With DD-PBE0 on HSE06 geometries, we obtain for Ni on Sn's site in rutile SnO2 (P42/mnm) (charge +1, spin 1/2, about C2v symmetry, nucleus: O with 1 Ni at 1.93 Å and 2 Sn at 2.30 Å, with the most spin) a ¹⁷O Fermi contact term of -58.8 MHz, an axial component of the ¹⁷O hyperfine tensor, (A∥ − A_iso)/2 of -132 MHz, a nuclear quadrupole coupling constant of ¹⁷O of -12.0 MHz and a net spin within the atom's Voronoi cell of 0.912 electrons.

Calculations on the etch step (*N)2SiF2 + HF(g) + H2O(g) → (*N)SiF3 + *NH + H2O(g) (HF breaking the Si-N back bond, with H2O as the proton's relay; once the site has reacted with 1 HF; the site also has a dative bond to *NH2) on beta-Si₃N₄ (0001) surface bearing 6.0 NH₂ and 6.0 NH per nm² (1.50 nm^2 surface supercell) with RPBE//r2SCAN+rVV10 (remark: not checked against measurements; a better way to the gas may need less) yield a ΔE_des of the gaseous product of 0.12 eV.

With PBEsol ΔSCF on r2SCAN+rVV10 geometries, we obtain for an N atom (in C9H17HfN2O3; bonded to 2 C and Hf, and to Hf of the surface; one of 2 alike) of the adsorbed product of the step O-Hf(C5H5)(NMe2)2* + O3 → O-Hf(C5H5)(NMe2)(NMeCH2-OOOH)* (earlier: HfCp(NMe2)3 binds at O-H and loses NMe2 as HNMe2) on hydroxyl-covered monoclinic HfO₂(1̄11) with OH densities of 2.3 nm⁻² (terminal) and 2.3 nm⁻² (bridging) (0.76 nm⁻² coverage) (remark: not checked against measurements; the product may have lower forms) a N 1s CLS referenced to N bonded to 2 C and Hf in free CpHf(NMe2)3, average of 3 like atoms of 0.25 eV.

Calculations on the reaction Hf(N(CH3)2)3(NH)* → Hf(N(CH3)2)2(NH)* + N(CH3)2* on Hf/N-terminated HfN(100) with optB88-vdW//rev-vdW-DF2 (remark: the same calculation in rev-vdW-DF2 missed its lab check) yield an intrinsic activation energy of the surface step, from the adsorbed reactant of 1.00 eV.

With r2SCAN+rVV10, we obtain for the reaction O-Ta(NMe2)4* + N2H4 → O-Ta(NMe2)3(NHNH2)* + HNMe2 (co-reactant's ligand exchange; following O-H* + Ta(NMe2)5 → O-Ta(NMe2)4* + HNMe2; the grafted Ta is bonded to one O of the surface) on α-cristobalite SiO₂(101) surface with 4.9 single silanol groups/nm² (slab area 1.63 nm² per cell) (remark: the saddle covers only a later part of the step) a transition-state ν_imag (lower bound) of 210 cm⁻¹.

With PBEsol, we obtain for the band of the O-H stretch of OH bonded to Hf (one mode per cell) at the reacting site after the step O-H* + O-Hf(OH)3* → (O)2Hf(OH)2* + H2O (earlier: HfCl4 binds at O-H and loses Cl as HCl, then H2O replaces the grafted group's Cl with OH, releasing HCl (three times)) on hydroxylated α-Al₂O₃(0001) with a bridging OH density of 15.3 nm⁻² (supercell cross-section 1.4 nm²) (remark: not checked against measurements; the product may have lower forms) an IR intensity per cell with the field normal to the surface of 52 km/mol.

With r2SCAN-D4/SMD//B3LYP-D4, we obtain for Si–N bond scission by aqueous HF/H₃PO₄ in the SiN_x model cluster SiH(OH)₂-NHSiH₃ (1 M pre-complexed etchant, +3 explicit H2O, associative route) (remark: this method missed its lab check; ωB97M-V's Si-N barriers are far below those from measured etch rates) a maximum Gibbs energy rise from the reactants or any minimum to a later transition state at 25 °C of 30.9 kJ mol⁻¹ and a base-10 logarithm of the per-bond Eyring rate in s⁻¹ at 25 °C and a pre-associated etchant concentration of 1 mol L⁻¹ of 7.4.

Calculations on the B–B complex (B_Mg–B_Mg) in MgO (charge -1, spin 1/2, about C2v symmetry, nucleus: O with 1 B at 1.50 Å and 5 Mg at 2.10 to 2.24 Å, 1.5 Å from the atom with the most spin, mean of 2 alike) with PBEsol on HSE06 geometries yield a ¹⁷O Fermi contact term of 0.47 MHz, an axial component of the ¹⁷O hyperfine tensor, (A∥ − A_iso)/2 of -6.00 MHz, a nuclear quadrupole coupling constant of ¹⁷O of -3.61 MHz and a net spin within the atom's Voronoi cell of 0.035 electrons.

Calculations on the reaction TaCl₄(OSiH₃)(g) + e⁻ → TaCl₃(OSiH₃)⁺(g) + Cl(g) + 2e⁻ with CCSD(T)//ωB97X-D3(BJ) (remark: not checked against measurements) yield a thermodynamic energy threshold E_thr at 0 K of 10.34 eV.

With PBEsol on HSE06 geometries, we obtain for the C–Be complex (C_O–Be_Ga) in beta-Ga₂O₃ (charge 0, spin 1/2, on the Ga site with 4 O at a mean 1.84 Å and the O site with 3 Ga at a mean 1.87 Å, about C1 symmetry, nucleus: Ga with 4 O at 1.83 to 1.87 Å, 4.75 Å from the atom with the most spin) (remark: this charge is never the stable one) a C_Q(⁶⁹Ga) of 19.2 MHz and a net spin within the atom's Voronoi cell of 0.003 electrons.

With harmonic transition-state theory on RPBE//rev-vdW-DF2, we obtain for the bimolecular surface reaction of Al(CH₃)₃ and WO₂Cl₂ adsorbates to Al(CH₃)₃Cl and WO₂Cl adsorbates on the (110) face of tungsten (remark: a bond is so stretched that an adsorbate may be little more than its pieces; close to its periodic image, so may depend on the cell's size; only an estimate, as no saddle converged; further bonds break past the saddle) a log10 of the reverse reaction rate per site in s⁻¹ at unit coverages and 300 °C of -11.6.

Calculations on Al on Zn's site next to interstitial H in zinc-blende ZnSe (F-43m) (charge 0, C3v symmetry, local vibrational mode: the highest of 3, mainly a stretch of Al-H) with RPBE at r2SCAN's lattice yield an ω_harm (64-site cell, 1 k-point) of 1674 cm⁻¹.